formula	symmetry	theory	formation energy [eV per atom]
C14 Laves phase HoRe2	-	r²SCAN	-0.29
K3Li2NbF9	P-3m1	r²SCAN	-3.16
K2Co3S4	Fmmm	r²SCAN	-0.81
tetragonal tungsten bronze Ba3ZrTa4O15	-	r²SCAN	-3.33
Ni10GaB3	Fm-3m	r²SCAN	-0.27
CaMgAuIn	#12	r²SCAN	-0.60
Ca3Si2N2	#11	r²SCAN	-0.98
ZrRuZn4	#216	r²SCAN	-0.39
MgFeP	Pnma	r²SCAN	-0.47
PuBr3·6H2O	#13	r2SCAN+rVV10	-1.26
V4C3S	#194	r²SCAN	-0.67
YbCO3	#59	r²SCAN	-2.21
Mn3Ga2Al	Cmmm	r²SCAN	-0.27
SrGaBi2	#129	r2SCAN+rVV10	-0.47
Rb3Ce3ZrS8	#166	r2SCAN+rVV10	-2.06
CsCeMnSe3	#63	r2SCAN+rVV10	-1.68
ErZn3	#62	r²SCAN	-0.41
C6H6MnO6S	Pnma	r2SCAN+rVV10	-0.79
La4RhAg3	P4/mmm	r²SCAN	-0.37
NaTl2CeI6	R3	r2SCAN+U	-1.28
Ba3Ag4Al7	C2/m	r²SCAN	-0.21
C5H11Cl2O3V	P-1	r2SCAN+rVV10	-0.63
Yb3Ge8	#2	r²SCAN	-0.46
Lu3TaO7	#63	r²SCAN	-3.63